DFT results

1. Mo1 W3 in Fm-3m, dilute Ti solute: r2SCAN solution energy of Ti -0.91 eV, dissolution energy of titanium at saturation -0.10 eV, misfit volume of Ti -0.6 Å³
2. Hf6 N5 in C2/m, dilute Ti solute: r2SCAN solution energy of Ti -0.40 eV, dissolution energy of titanium at saturation 0.14 eV, misfit volume of Ti -3.5 Å³
3. B1 Ir2 in P6_3/mmc, dilute Ti solute: r2SCAN solution energy of Ti -2.36 eV, dissolution energy of titanium at saturation 0.91 eV, misfit volume of Ti 0.9 Å³
4. Ta5NbC6 in C2/m, dilute Ti solute: r2SCAN solution energy of Ti -2.43 eV, dissolution energy of titanium at saturation -0.03 eV, misfit volume of Ti -2.0 Å³
5. beta-zirconium monosilicide, dilute Ti solute: r2SCAN solution energy of Ti -1.31 eV, dissolution energy of titanium at saturation 0.27 eV, misfit volume of Ti -5.1 Å³
6. Nb1 Re1 in Cmmm, dilute Ti solute: r2SCAN solution energy of Ti -0.90 eV, dissolution energy of titanium at saturation 0.94 eV, misfit volume of Ti -2.2 Å³
7. C3 Mo2 Nb2 in C2/m, dilute Ti solute: r2SCAN solution energy of Ti -1.96 eV, dissolution energy of titanium at saturation 0.09 eV, misfit volume of Ti -2.1 Å³
8. Co4 Fe5 in I4/mmm, dilute Ti solute: r2SCAN solution energy of Ti -0.30 eV, dissolution energy of titanium at saturation 0.19 eV, misfit volume of Ti 4.1 Å³
9. N3 Y1 Zr2 in I4/mmm, dilute Ti solute: r2SCAN solution energy of Ti -2.04 eV, dissolution energy of titanium at saturation 0.37 eV, misfit volume of Ti -9.7 Å³